DFT results

## (2×1)-reconstructed Si(100) with one Br on every dimer atom after Br→F exchange of 3.4 per nm², removal of one surface atom as SiF2(g), cell area 1.18 nm²
HSE06//r2SCAN+rVV10 results
remark: not checked against measurements; an upper bound
lowest removal energy found among the sites, with any ligands supplied by the surface: 4.70 eV